Simulation summary

formula & symmetry & case & method & result \\
\hline
RuRhCoAl & P3m1 & (11-20) surface, 4.1 Å film & r2SCAN & mean distance to the nearest neighbour 2.450 Å; distance between the film's outermost nuclei 2.905 Å; shortest distance between two atoms 2.311 Å \\
PtAl3 & Pnma & (100) surface, 3.4 Å thin film & PBEsol & mean distance to the nearest neighbour 2.481 Å; distance between the film's outermost nuclei 2.948 Å; shortest distance between two atoms 2.462 Å \\
Cu2CdGeS3Te & Cm & (010) surface, 15.8 Å thin film & HSE06 & mean distance to the nearest neighbour 2.322 Å; distance between the film's outermost nuclei 15.79 Å; shortest distance between two atoms 2.142 Å \\
CeOBiS2 & P4/nmm & (100) surface, 6.0 Å film & PBEsol & mean distance to the nearest neighbour 2.535 Å; distance between the film's outermost nuclei 4.406 Å; shortest distance between two atoms 2.147 Å \\
dihafnium silicide & - & (10-10) slab, ≈12 Å thick, Hf → Ti substitution at the outermost Hf sites & PBEsol & mean distance to the nearest neighbour 2.678 Å; height between the outermost atoms 10.49 Å; distance from a replaced site to the nearest atom of the rest of the film 2.645 Å \\
Ba2Ag2S2Se & C2/m & (001) surface, 11.9 Å thin film & HSE06 & mean distance to the nearest neighbour 2.729 Å; distance between the film's outermost nuclei 9.517 Å; shortest distance between two atoms 2.529 Å \\
Al2PAs & P-6m2 & (11-20) surface, 7.3 Å thin film & PBEsol & mean distance to the nearest neighbour 2.486 Å; distance between the film's outermost nuclei 6.979 Å; shortest distance between two atoms 2.456 Å \\
Hf4InSn & P4/mcc & (101) surface, 6.5 Å thin film & r2SCAN & mean distance to the nearest neighbour 2.912 Å; distance between the film's outermost nuclei 5.131 Å; shortest distance between two atoms 2.863 Å \\
MgBi2F12 & P-1 & 2D slab, 1-layer slab & HSE06+D3 & mean distance to the nearest neighbour 1.975 Å; height between the outermost atoms 7.617 Å; lattice constant a 5.143 Å; lattice constant b 5.477 Å \\
TaRuCoZn & F-43m & (110) surface, 4.2 Å thin film & r2SCAN & mean distance to the nearest neighbour 2.428 Å; distance between the film's outermost nuclei 2.422 Å; shortest distance between two atoms 2.363 Å \\
W2MoN3 & P-6m2 & (11-20) surface, 4.3 Å thin film & PBEsol & mean distance to the nearest neighbour 2.075 Å; distance between the film's outermost nuclei 2.685 Å; shortest distance between two atoms 2.037 Å \\
anti-CdCl2-type cesium oxide & R-3m & (11-20) surface, 8.3 Å thin film & r2SCAN & mean distance to the nearest neighbour 2.671 Å; distance between the film's outermost nuclei 6.734 Å; shortest distance between two atoms 2.612 Å \\
MgHg4STe4 & Imm2 & (010) surface, 9.1 Å thin film & r2SCAN & mean distance to the nearest neighbour 2.678 Å; distance between the film's outermost nuclei 7.979 Å; shortest distance between two atoms 2.442 Å \\
VAu3 & P4/nmm & (100) surface, 4.7 Å film & r2SCAN & mean distance to the nearest neighbour 2.619 Å; distance between the film's outermost nuclei 3.572 Å; shortest distance between two atoms 2.090 Å \\
Sr2CaI6 & C2/m & sheet, 1 layer & HSE06+D3 & mean distance to the nearest neighbour 3.217 Å; height between the outermost atoms 3.643 Å; lattice constant a 4.692 Å; lattice constant b 24.45 Å \\
NaLuO2 & R-3m & (10-10) surface, 3.8 Å film & r2SCAN & mean distance to the nearest neighbour 2.162 Å; distance between the film's outermost nuclei 3.919 Å; shortest distance between two atoms 2.054 Å \\
fluorite-type PtSn2 & - & (311) surface, 5.8 Å thin film & r2SCAN & mean distance to the nearest neighbour 2.696 Å; distance between the film's outermost nuclei 4.659 Å; shortest distance between two atoms 2.597 Å \\
Tl4InBr5 & I4/m & (110) surface, 14.6 Å thin film & HSE06 & mean distance to the nearest neighbour 3.166 Å; distance between the film's outermost nuclei 13.31 Å; shortest distance between two atoms 3.065 Å \\
Ti4VGa5 & P4/mmm & (110) surface, 3.9 Å film & r2SCAN & mean distance to the nearest neighbour 2.733 Å; distance between the film's outermost nuclei 2.126 Å; shortest distance between two atoms 2.725 Å \\
MgCdS2 & Pmc21 & (110) surface, 14.1 Å film & HSE06 & mean distance to the nearest neighbour 2.432 Å; distance between the film's outermost nuclei 12.12 Å; shortest distance between two atoms 2.326 Å \\
Co3Ga & - & (100) slab, ≈7 Å thick, Ga → Sn substitution at the outermost Ga sites & PBEsol & mean distance to the nearest neighbour 2.411 Å; height between the outermost atoms 6.220 Å; distance from a replaced site to the nearest atom of the rest of the film 2.638 Å \\
Ti4SiC2S & P-6m2 & (11-20) surface, 7.7 Å thin film & r2SCAN & mean distance to the nearest neighbour 2.170 Å; distance between the film's outermost nuclei 7.200 Å; shortest distance between two atoms 2.019 Å \\
LaScPd2Ga2 & - & (10-10) film, about 12 Å thick, with In for the outermost Ga & PBEsol & mean distance to the nearest neighbour 2.700 Å; height between the outermost atoms 10.93 Å; distance from a replaced site to the nearest atom of the rest of the film 2.712 Å \\
SrPd2P4 & - & (100) slab, slab thickness of about 10 Å, indexed in the ordered cell, P atoms nearest the surface replaced with As & PBEsol & mean distance to the nearest neighbour 2.357 Å; height between the outermost atoms 10.39 Å; distance from a replaced site to the nearest atom of the rest of the film 2.303 Å \\
SrAg2Te2 & P-3m1 & (10-11) surface, 10.6 Å thin film & HSE06 & mean distance to the nearest neighbour 2.910 Å; distance between the film's outermost nuclei 8.195 Å; shortest distance between two atoms 2.779 Å \\
Mg8Ag6Sn & R-3 & (10-11) surface, 12.8 Å thin film & r2SCAN & mean distance to the nearest neighbour 2.758 Å; distance between the film's outermost nuclei 11.28 Å; shortest distance between two atoms 2.706 Å \\
Y2Al3Si2 & C2/m & (001) surface, 12.9 Å thin film & r2SCAN & mean distance to the nearest neighbour 2.676 Å; distance between the film's outermost nuclei 11.30 Å; shortest distance between two atoms 2.378 Å \\
UGe3 & Pm-3m & (111) surface, 9.6 Å thin film & r2SCAN & mean distance to the nearest neighbour 2.875 Å; distance between the film's outermost nuclei 7.527 Å; shortest distance between two atoms 2.854 Å \\
Na2TiO3 & C2/c & (001) surface, 7.5 Å thin film & HSE06 & mean distance to the nearest neighbour 1.942 Å; distance between the film's outermost nuclei 7.262 Å; shortest distance between two atoms 1.717 Å \\
LiSnS2 & R-3m & (11-20) surface, 9.4 Å film & r2SCAN & mean distance to the nearest neighbour 2.515 Å; distance between the film's outermost nuclei 7.789 Å; shortest distance between two atoms 2.430 Å \\
Cu4Al & P21/m & (100) surface, 8.4 Å thin film & r2SCAN & mean distance to the nearest neighbour 2.467 Å; distance between the film's outermost nuclei 7.430 Å; shortest distance between two atoms 2.416 Å \\
In2AlNAs2 & I-4m2 & (100) surface, 5.9 Å film & r2SCAN & mean distance to the nearest neighbour 2.315 Å; distance between the film's outermost nuclei 4.793 Å; shortest distance between two atoms 2.165 Å \\